{"compound": "In2Al2Se3Te3", "system": "sheet", "method": "HSEsol", "remark": "doubtful", "E_vac − E_VBM [eV]": 5.9}
{"compound": "InSbSeTe2", "space_group": "R3m", "system": "sheet, 1 monolayer", "method": "PBE+D3(BJ)", "remark": "doubtful", "E_vac − E_VBM [eV]": 5.4}
{"compound": "CdCl2", "space_group": "R-3m", "system": "sheet, 3-layer slab", "method": "HSE06@PBE", "E_vac − E_VBM [eV]": 8.9}
{"compound": "WSSe", "system": "sheet", "method": "HSE06@PBE", "remark": "doubtful", "E_vac − E_VBM [eV]": 5.9}